Simulation summary

Formula, Symmetry, Method, Remark, Formation enthalpy [eV atom⁻¹]
Al2HfMn3, "P4/mmm, tetragonal", GGA-PBEsol, doubtful: it relaxed to a cell whose proportions differ from the given one's by over 8%, -0.17